First-principles data

With GGA-PBEsol, we obtain for the (10-1) surface of TaW3B4 [Pm] a surface energy of 3.33 J/m^2.

Calculations on a (100) slab of Ta3 U1 [#225] with r2SCAN+rVV10 yield a surface energy of 2.58 J/m^2.

With r²SCAN, we obtain for the (02-21) surface of ZnNi4O8 [R-3m] a surface energy of 1.29 J/m^2.

Calculations on a (01-15) slab of Fe6 Ga1 [#166] with r²SCAN yield a surface energy of 2.23 J/m^2.